{"formula": "rock-salt NbC", "case": "+1.5% uniaxial strain along [111]", "xc": "DFT (r2SCAN)", "frequency of the lowest Γ-point optical mode (negative values denote imaginary frequencies) [cm⁻¹]": 500.1}
{"formula": "Mg2SiO4", "sg": "#74", "expt.": "Mg2SiO4 (olivine): refractive index 1.651 (at 589 nm, mean index)", "xc": "DFT (r2SCAN)", "frequency of the lowest Γ-point optical mode (negative values denote imaginary frequencies) [cm⁻¹]": 234.0, "direction-averaged optical dielectric constant": 2.926, "static refractive index n(0) averaged over directions": 1.711}
{"formula": "Ag2CuGeTe4", "sg": "I-42m", "xc": "PET-OMat-S (machine-learned potential)", "frequency of the lowest Γ-point optical mode (negative values denote imaginary frequencies) [cm⁻¹]": 42.71}
{"formula": "Ba2SSe", "sg": "#166", "xc": "DFT (r2SCAN)", "frequency of the lowest Γ-point optical mode (negative values denote imaginary frequencies) [cm⁻¹]": 72.55, "isotropic average of the lattice thermal conductivity tensor at 300 K [W/m·K]": 4.587, "phonon thermal conductivity perpendicular to the c-axis at 300 K [W/m·K]": 4.487, "c-axis lattice thermal conductivity at 300 K [W/m·K]": 4.789, "mean κ_lat of the monoisotopic crystal at T = 300 K [W/m·K]": 4.636}
{"formula": "PbSnTe2", "sg": "#160", "case": "-1.2% uniaxial strain along [1-100]", "xc": "DFT (r2SCAN)", "frequency of the lowest Γ-point optical mode (negative values denote imaginary frequencies) [cm⁻¹]": 39.04}
{"formula": "Nb6RhNi", "sg": "#200", "xc": "hybrid DFT (HSE06)", "frequency of the lowest Γ-point optical mode (negative values denote imaginary frequencies) [cm⁻¹]": 101.7}
{"formula": "Ge2BiSbS5", "sg": "#160", "xc": "r²SCAN+rVV10", "frequency of the lowest Γ-point optical mode (negative values denote imaginary frequencies) [cm⁻¹]": 31.69}
{"formula": "wolframite-type ScNbO4", "sg": "P2/c", "case": "-1% uniaxial strain along [001]", "xc": "DFT (r2SCAN)", "frequency of the lowest Γ-point optical mode (negative values denote imaginary frequencies) [cm⁻¹]": 141.4, "direction-averaged optical dielectric constant": 4.975, "static refractive index n(0) averaged over directions": 2.231}